{"formula": "Cd5ZnP2BiAs", "sg": "Amm2", "xc": "DFT-PBE", "remark": "doubtful: it includes the strain energy of another functional's geometry", "ΔH_mix relative to Cd5ZnP2As2 (Cmmm) and Cd5ZnP2Bi2 (Cmmm) [meV/atom]": -9.439}